With r2SCAN-D4//ωB97X-D3(BJ), we obtain for the gas-phase dissociative ionization e⁻ + Ti(MeCp)H3 → Ti(MeCp)H2 + H⁺ + 2 e⁻ (remark: not checked against measurements) a 0 K thermochemical limit for the reaction of 16.12 eV.

With PBE0-D3(BJ)//ωB97X-D3(BJ), we obtain for the gas-phase dissociative electron attachment e⁻ + TaO(OH)(OtBu)2 → TaO(OH)(OtBu) + OtBu⁻ (remark: not checked against measurements) a 0 K thermochemical limit for the reaction of 3.37 eV.

With PBE0-D3(BJ)//ωB97X-D3(BJ), we obtain for the gas-phase dissociative ionization e⁻ + PMe2(OiPr) → PMe2⁺ + OiPr + 2 e⁻ (remark: not checked against measurements) a 0 K thermochemical limit for the reaction of 11.44 eV.

With CCSD(T)//ωB97X-D3(BJ), we obtain for the gas-phase dissociative electron attachment e⁻ + SeMe(tBu) → SeMe⁻ + tBu (remark: not checked against measurements) a 0 K thermochemical limit for the reaction of 0.82 eV.

Calculations on the gas-phase ion-pair formation e⁻ + SbMe2Ph → SbMe2⁺ + Ph⁻ + e⁻ with CCSD(T)//ωB97X-D3(BJ) (remark: not checked against measurements) yield a 0 K thermochemical limit for the reaction of 9.38 eV.

With B2GP-PLYP-D3(BJ)//ωB97X-D3(BJ), we obtain for the gas-phase dissociative ionization e⁻ + B(SMe)3 → B(SMe)2 + SMe⁺ (rearranged) + 2 e⁻ (remark: not checked against measurements) a 0 K thermochemical limit for the reaction of 12.09 eV.

With PBE0-D3(BJ)//ωB97X-D3(BJ), we obtain for the Cl-atom-loss DEA pathway of gaseous NbCl5(py), e⁻ + NbCl5(py) → NbCl4(py)⁻ + Cl (py: pyridine) (remark: not checked against measurements) a 0 K thermochemical limit for the reaction of 0.74 eV.

With r2SCAN-D4//ωB97X-D3(BJ), we obtain for the gas-phase dissociative ionization e⁻ + SbCl3(OMe2) → SbCl2(OMe2) + Cl⁺ + 2 e⁻ (remark: not checked against measurements) a 0 K thermochemical limit for the reaction of 16.47 eV.

With CCSD(T)//ωB97X-D3(BJ), we obtain for the gas-phase dissociative electron attachment e⁻ + Ni(CO)(PMe3) → Ni(CO)⁻ + PMe3 (remark: not checked against measurements; some of this molecule's thresholds have a large triples correction) a 0 K thermochemical limit for the reaction of 1.35 eV.

With CCSD(T)//ωB97X-D3(BJ), we obtain for the gas-phase DEA channel GaCl2(NC4H8) + e⁻ → GaCl2 + NC4H8⁻ (ligand: pyrrolidino) (remark: not checked against measurements) a 0 K thermochemical limit for the reaction of 2.68 eV.

With CCSD(T)//ωB97X-D3(BJ), we obtain for the gas-phase dissociative electron attachment e⁻ + WO2(OMe)2 → WO(OMe)2⁻ + O (remark: not checked against measurements) a 0 K thermochemical limit for the reaction of 6.39 eV.

Calculations on the gas-phase dissociative ionization e⁻ + SbCl3(NHMe2) → SbCl2(NHMe2)⁺ + Cl + 2 e⁻ with r2SCAN-D4//ωB97X-D3(BJ) (remark: not checked against measurements) yield a 0 K thermochemical limit for the reaction of 9.64 eV.

With r2SCAN-D4//ωB97X-D3(BJ), we obtain for Cl atom loss from gaseous LaCl3(thf) upon electron attachment to leave LaCl2(thf)⁻ as weakly associated fragments (thf: tetrahydrofuran) (remark: not checked against measurements) a 0 K thermochemical limit for the reaction of 5.14 eV.

With r2SCAN-D4//ωB97X-D3(BJ), we obtain for the gas-phase ion-pair formation e⁻ + Ti(OMe)4(OMe2) → Ti(OMe)4⁻ + Me2O⁺ + e⁻ (remark: not checked against measurements) a 0 K thermochemical limit for the reaction of 9.79 eV.

Calculations on the gas-phase dissociative electron attachment e⁻ + InH(NMe3) → In(NMe3)⁻ (as loosely held pieces) + H with B2GP-PLYP-D3(BJ)//ωB97X-D3(BJ) (remark: not checked against measurements; another form is lower in this method) yield a 0 K thermochemical limit for the reaction of 2.59 eV.

Calculations on the gas-phase dissociative ionization e⁻ + Se(NMe2) → Se + NMe2⁺ (rearranged) + 2 e⁻ with B2GP-PLYP-D3(BJ)//ωB97X-D3(BJ) (remark: not checked against measurements) yield a 0 K thermochemical limit for the reaction of 8.22 eV.